compound	symmetry	theory	result
NiGa₂S₄	P3̄m1	r2SCAN+rVV10 shifted to the HSE06 gap	refractive index at 589 nm (across c) 2.68; refractive index at 589 nm (along c) 2.70
AsCl₃	P2₁2₁2₁	r2SCAN+rVV10 shifted to the HSE06 gap	refractive index at 589 nm (along a) 1.84; refractive index at 589 nm (along b) 1.99; refractive index at 589 nm (along c) 1.99
C15H16N2O4S	P-1	r2SCAN+rVV10 shifted to the HSE06 gap	refractive index at 589 nm (at 14° from a) 1.72; refractive index at 589 nm (nearly perpendicular to the ab plane) 1.76; refractive index at 589 nm (at 5° from b) 1.81
ordered TiBr₁.₅Cl₁.₅	Pm	r2SCAN+U+rVV10 shifted to the HSE06 gap	refractive index at 589 nm (at 16° from a) 1.99; refractive index at 589 nm (at 45° from c) 2.08; refractive index at 589 nm (along b) 2.26